Computed values

With DFT-HSE06, we obtain for a substitutional C impurity at the O site adjacent to a substitutional In impurity at the Hf site (C_O–In_Hf) in monoclinic hafnia (#14) (charge 0, spin 1/2, on the O site with 3 Hf at a mean 2.08 Å, about C1 symmetry, nucleus: O with 2 Hf at 1.98 to 2.05 Å and 1 In at 2.16 Å, 2.78 Å from the atom with the most spin) a principal component of A(¹⁷O) with the smallest absolute value of -9.88 MHz, a ¹⁷O principal hyperfine coupling constant (middle by magnitude) of -10.7 MHz, an oxygen-17 hyperfine interaction tensor eigenvalue farthest from zero of -18.6 MHz and a core-polarization contribution to the ¹⁷O isotropic hyperfine coupling constant of 1.66 MHz.